1. C15 SrIr2, (111) surface plane, top layer a half layer of Ir, then Sr: r²SCAN out-of-plane displacement of outer iridium atoms (positive away from the slab centre) -0.37 Å
2. IrSb2 [P21/c], Sn on Sb's site, site 4e at 0.35 0.13 0.62: DD-RSH-CAM (0/1-) CTL above the VBM 0.00 eV, (0/1-) CTL below the CBM 0.54 eV